With r2SCAN, we obtain for SrAl4 (I4/mmm) a net magnetic moment of 0.00 μB per atom.

Calculations on V2Mn3Fe4AlSi2 (P-3m1) with r2SCAN yield a largest atomic moment of 2.53 μB, a magnetisation of 0.00 T, a size of the spin polarisation at Fermi level of 0.00 % and a lead of parallel spins over the best other order of -7 meV per magnetic atom.

With r2SCAN, we obtain for the (11-20) W3MoRe2C6 surface (P-6) a surface energy of 3.58 J/m².

With r2SCAN, we obtain for the (001) CuAlSi2As4 surface (Pc) (remark: may be polar) a surface energy of 0.76 J/m².

With HSE06, we obtain for W3MoTe8 (P6_3/mmc) a volume of 27.1 Å³ per atom.

With r2SCAN, we obtain for Ni2MnS3 (R3m) a volume of 15.0 Å³ per atom.

With r2SCAN+rVV10, we obtain for the (001) surface of Cs2CdGeTe4 (C2/c) an ionization potential of 4.10 eV.

Calculations on RhBO3 (R-3c) with r2SCAN, Reuss's bound at 300 K yield a Reuss bulk modulus at 300 K by r2SCAN of 211.0 GPa.

Calculations on Lu5CN4 (I4/mmm) with r2SCAN yield a volume of 13.5 Å³ per atom.

Calculations on Sc2H2S (P-3m1) with r2SCAN yield a shear modulus of 71 GPa and a Young's modulus of 173 GPa.

With HSE06, we obtain for MgHg3Te4 (I-42m) a calculated least direct gap of 0.80 eV.

Calculations on SiC (Pnma) with G0W0@r2SCAN yield a calculated least direct gap by G0W0 with spin-orbit coupling of 3.66 eV and a calculated excess of the least direct gap over the band gap by G0W0 with spin-orbit coupling of 0.00 eV.